formula & symmetry & functional & result \\
\hline
ZrRh2 & P63/mmc & r2SCAN meta-GGA & phonon-limited basal-plane resistivity at 300 K 37.72 μΩ-cm; c-axis resistivity due to electron-phonon scattering at 300 K 18.99 μΩ-cm; EPC constant λ 0.318; electron mean free path at 300 K 6.724 nm \\
NbTa$_2$N$_3$ & Cm & DFT (PBEsol) & lowest zone-centre optic mode frequency (negative when imaginary) 176.7 cm-1 \\